Calculated properties

crystal & system & method & remark & transition-state energy relative to the gas-phase reactant [eV] \\
\hline
reaction Ru(chd)(CO)3* → Ru(CO)3* + chd* on Ru(0001) precovered with 5.0 O per nm² & 1.59 nm² cell, chd: 1,3-cyclohexadiene & optB88-vdW//rev-vdW-DF2 & the same calculation in rev-vdW-DF2 missed its lab check on clean surfaces' barriers; the path may rise further; any barrier to entering the layer is left out; only an estimate, as no saddle converged & -0.02 \\
reaction Co(acac)2* → Co(acac)* + acac* on Si-terminated CoSi2(111) & acac: acetylacetonate & RPBE//rev-vdW-DF2 & DFT didn't follow the whole path & 1.03 \\
the reaction SiH3Br* → SiH2Br* + H* on Si-terminated tetragonal MoSi2(112) & - & RPBE//rev-vdW-DF2 & - & 0.64 \\
SiH3N(C(CH3)(NCH(CH3)2))(CH(CH3)2)* → SiH2N(C(CH3)(NCH(CH3)2))(CH(CH3)2)* + H* on the Ni/Si-terminated NiSi(111) surface & - & RPBE//rev-vdW-DF2 & - & 1.03 \\
SiH3I* -> SiH3* + I* on PtSi(011) with Si termination, in the b < a < c setting & - & RPBE//rev-vdW-DF2 & - & 0.45 \\
the reaction CO* → C* + O* on Al-terminated θ-CuAl2(001) precovered with 10.9 O per nm² & 1.46 nm² cell & r²SCAN+rVV10//rev-vdW-DF2 & the same calculation in rev-vdW-DF2 missed its lab check on clean surfaces' barriers; the layer has a lower arrangement that the search missed; the saddle has no imaginary mode on a rigid slab; the surface itself rearranges; the layer rearranges into a higher form than its reference, and a lower one may exist; may include a further rebuilding of the surface; any barrier to entering the layer is left out; the saddle is mainly another motion than the bond's breaking & -0.98 \\
the reaction TiBr4* → TiBr3* + Br* on Si-terminated C54-TiSi2(111) precovered with 8.8 Br per nm² & 1.36 nm² cell & r²SCAN+rVV10//rev-vdW-DF2 & the same calculation in rev-vdW-DF2 missed its lab check on clean surfaces' barriers; the layer has a lower arrangement that the search missed; the barrier may be too high, as the path starts above the reactants' lowest state; the surface itself rearranges; the layer rearranges into a higher form than its reference, and a lower one may exist; the search may have missed a lower arrangement of the layer; may include a further rebuilding of the surface; the layer is metastable; DFT didn't follow the whole path & 2.31 \\
MoOCl4(a) → MoOCl3(a) + Cl(a) on the Mo(110) surface with a preadsorbed silicon density of 10.7 atoms/nm² & slab cell with a surface area of 1.12 nm² & rev-vdW-DF2 & this method missed its lab check on clean surfaces' barriers & -2.29 \\
dissociation of adsorbed SiCl2 into adsorbed SiCl and Cl on CO-precovered Rh(111) (7.9 CO per nm²) & slab cell with a surface area of 1.01 nm² & optB88-vdW//rev-vdW-DF2 & the same calculation in rev-vdW-DF2 missed its lab check on clean surfaces' barriers; any barrier to entering the layer is left out & -2.42 \\
the reaction Al(acac)I2* → Al(acac)I* + I* on Al/Ni-terminated NiAl(110) & acac: acetylacetonate & RPBE//rev-vdW-DF2 & - & 1.58 \\
CH3NH2* dissociation to CH3* + NH2* on NbSi2(10-12)-Si & - & RPBE//rev-vdW-DF2 & - & 1.13 \\
elementary step cyclo[C(CH2CH3)CH2CH2CH2CH]* → cyclo[C(CH2CH3)CH2CH2CHCH]* + H* on the Ir(111) surface & - & RPBE//rev-vdW-DF2 & - & 0.88 \\
*AlF2I → *AlFI + *F on the Al/Rh-terminated RhAl(110) facet & - & RPBE//rev-vdW-DF2 & - & -0.69 \\
reaction AlH3(N(CH3)3)* → AlH3* + N(CH3)3* on Al/Sc-terminated Al3Sc(111) precovered with 10.3 Sc per nm² & slab cell with a surface area of 1.16 nm² & r²SCAN+rVV10//rev-vdW-DF2 & the same calculation in rev-vdW-DF2 missed its lab check on clean surfaces' barriers; may include the slab's own magnetism; further bonds break past the saddle & -2.33 \\
TiSi(210) surface reaction SiBr2I2* → SiBrI2* + Br* (Si-terminated slab, cell edges b < c < a) & - & RPBE//rev-vdW-DF2 & an earlier saddle may be higher; it probably has a faster way to split; the saddle is mainly another motion than the bond's breaking & -0.53 \\
surface reaction C2H6_ads → C2H5_ads + H_ads on single-crystal Cu(111) & - & RPBE//rev-vdW-DF2 & - & 1.93 \\
reaction Al(acac)(CH3)2* → Al(acac)(CH3)* + CH3* on Al/Ir-terminated IrAl(110) & acac: acetylacetonate & optB88-vdW//rev-vdW-DF2 & the same calculation in rev-vdW-DF2 missed its lab check & -1.50 \\
SiCl3I(ads) → SiCl2I(ads) + Cl(ads) on Si-terminated NiSi2(111) & - & RPBE//rev-vdW-DF2 & - & 1.32 \\
elementary step SiHI3* + * → SiI3* + H* on tetragonal WSi2(112) with Si termination & - & optB88-vdW//rev-vdW-DF2 & the same calculation in rev-vdW-DF2 missed its lab check; further bonds break past the saddle & -0.58 \\
formation of cyclo[CH2CH2CH2CH2CH]* and H* from cyclo[CH2CH2CH2CH2CH2]* on the CoSi(100) facet with Co/Si termination & - & RPBE//rev-vdW-DF2 & - & 1.06 \\
reaction SiCl3N(CH3)2* → SiCl2N(CH3)2* + Cl* on Si-terminated ZrSi2(021) (axes c < a < b) & - & RPBE//rev-vdW-DF2 & - & 1.20 \\